Computed values

crystal & case & functional & remark & result \\
\hline
In-Ga-Zn oxide (amorphous, 2:1:3 metal atomic ratio) & In atom (bonded to 6 O; 2.73 Å from the defect) at interstitial H (charge -1; as a hydroxyl; nearest metals Zn at 2.3 Å, Zn at 2.4 Å, Zn at 2.5 Å, In at 2.5 Å and Zn at 2.7 Å) & LAK on r2SCAN geometries & such values missed their lab check, which had only other elements; a learned potential made the glass; it may ionize in a larger cell; metals trap two of the electrons, and in HSE06 such forms are almost never as stable as charge +1; includes a lasting rearrangement of the glass & quadrupole coupling C_Q of ¹¹⁵In -124 MHz \\
amorphous InGaZnO$_4$ quenched at 270 K/ps & In atom (bonded to 6 O; 3.64 Å from the defect) at an O vacancy (charge +2; the missing O was bonded to 1 In and 2 Ga; nearest metals Ga at 2.1 Å, In at 2.2 Å, Ga at 2.4 Å, Zn at 3.0 Å and Ga at 3.0 Å) & LAK on r2SCAN geometries & such values missed their lab check, which had only other elements; a learned potential made the glass; includes a lasting rearrangement of the glass & quadrupole coupling C_Q of ¹¹⁵In 188 MHz \\
In-Ga-Zn oxide (amorphous, 5:1:6 metal atomic ratio) & In atom (bonded to 5 O; 2.73 Å from the defect) at interstitial H (charge +1; as a hydroxyl; nearest metals Zn at 2.6 Å, In at 2.7 Å, In at 2.7 Å, In at 2.9 Å and Zn at 2.9 Å) & LAK on r2SCAN geometries & such values missed their lab check, which had only other elements; a learned potential made the glass & quadrupole coupling C_Q of ¹¹⁵In -185 MHz \\
In-Ga-Zn oxide (amorphous, 2:2:1 metal atomic ratio) & In atom (bonded to 6 O; 2.63 Å from the defect) at interstitial H (charge +1; as a hydroxyl; nearest metals Ga at 2.3 Å, Ga at 2.3 Å, Zn at 2.4 Å, Zn at 2.5 Å and In at 2.6 Å) & r²SCAN & such values missed their lab check, which had only other elements; a learned potential made the glass; includes a lasting rearrangement of the glass & quadrupole coupling C_Q of ¹¹⁵In 343 MHz; field-gradient asymmetry η 0.20 \\
amorphous In2O3 & In atom (bonded to 5 O; to 6 O without the defect; 2.59 Å from the defect) at an O vacancy (charge +2; the missing O was bonded to 4 In; nearest metals In at 1.9 Å, In at 2.3 Å, In at 2.6 Å, In at 2.8 Å and In at 3.0 Å) & r²SCAN & such values missed their lab check, which had only other elements; a learned potential made the glass & quadrupole coupling C_Q of ¹¹⁵In -159 MHz; field-gradient asymmetry η 0.72 \\
amorphous In-Ga oxide (In:Ga = 1:1) & In atom (bonded to 4 O; 3.10 Å from the defect) at an O vacancy holding two H (charge 0; as two H on metals; the missing O was bonded to 2 In and 1 Ga; nearest metals Ga at 1.9 Å, In at 2.1 Å, In at 2.2 Å, Ga at 3.6 Å and In at 3.7 Å) & HSE06 on r2SCAN geometries & such values missed their lab check, which had only other elements; a learned potential made the glass & quadrupole coupling C_Q of ¹¹⁵In -355 MHz \\
In-Ga-Zn oxide (amorphous, 10:1:1 metal atomic ratio) & In atom (bonded to 5 O; 3.64 Å from the defect) at an O vacancy holding two H (charge +2; as one H on metal and a hydroxyl; the missing O was bonded to 3 In; nearest metals In at 1.8 Å, In at 2.3 Å, In at 2.3 Å, In at 3.2 Å and In at 3.6 Å) & r²SCAN & such values missed their lab check, which had only other elements; a learned potential made the glass & quadrupole coupling C_Q of ¹¹⁵In -232 MHz; field-gradient asymmetry η 0.71 \\
In-Ga-Zn oxide (amorphous, 4:1:1 metal atomic ratio) & In atom (bonded to 5 O; 3.44 Å from the defect) at an O vacancy holding one H (charge -1; as H on metal; the missing O was bonded to 2 In and 1 Ga; nearest metals In at 1.7 Å, In at 1.8 Å, In at 2.1 Å, In at 3.0 Å and In at 3.6 Å) & HSE06 on r2SCAN geometries & such values missed their lab check, which had only other elements; a learned potential made the glass; it may ionize in a larger cell; metals trap two of the electrons, and in HSE06 such forms are almost never as stable as charge +1 & quadrupole coupling C_Q of ¹¹⁵In 282 MHz \\